LAK + Landauer transport predicts that Sc at the Σ5 (310)[001] symmetric tilt grain boundary in bcc Mo (substituting for Mo, 3.19 solute atoms per nm²) (remark: the same calculation in r2SCAN missed its lab check on pure metals' clean boundaries; may not be converged) has an increase in resistance-area product over the clean boundary of 0.352 fΩ m², an area-normalized resistance of 1.06 fΩ m², an average reflection probability R of 55.5 % and a Landauer conductance per unit area of 0.5262 ×10¹⁵ S/m².

PBEsol + spin-orbit coupling + Landauer transport predicts that N solute at the Σ9 (114)[1-10] STGB in bcc W (interstitial impurity, 1.17 impurity atoms per nm²) (remark: the same calculation in r2SCAN missed its lab check on pure metals' clean boundaries; may not be converged) has an increase in resistance-area product over the clean boundary of -0.030 fΩ m², an area-normalized resistance of 1.56 fΩ m², an average reflection probability R of 55.8 % and a Landauer conductance per unit area of 0.3568 ×10¹⁵ S/m².

PBEsol + spin-orbit coupling + Landauer transport predicts that Mg at the Σ5 (001) twist grain boundary in fcc Ir (substituting for Ir, 2.71 solute atoms per nm²) (remark: the same calculation in r2SCAN missed its lab check on pure metals' clean boundaries; may not be converged) has an increase in resistance-area product over the clean boundary of 0.2 fΩ m², an area-normalized resistance of 0.811 fΩ m², an average reflection probability R of 60.9 % and a Landauer conductance per unit area of 0.7511 ×10¹⁵ S/m².